1. Pca21-phase ZrO2 with germanium on 3.12% of its cation sites and charge-uncompensated vacancies on 3.12% of its O sites, no applied stress, one SQS realization with cell contents Zr31GeO62: r²SCAN+rVV10 Born effective charge Z* of Ge (average) 1.05 e, Born effective charge Z* of Zr (average) 5.40 e, Born effective charge Z* of O (average) -2.72 e
2. tetragonal (P42/nmc) ZrO2 with Ge on 6.25% of the cation sites, clamped to the polar phase's (111) plane at 0% biaxial strain, in its own lowest orientation, one quasi-random Zr30Ge2O64 cell: r²SCAN+rVV10 Born effective charge Z* of Ge (average) 3.88 e, Born effective charge Z* of Zr (average) 5.42 e, Born effective charge Z* of O (average) -2.66 e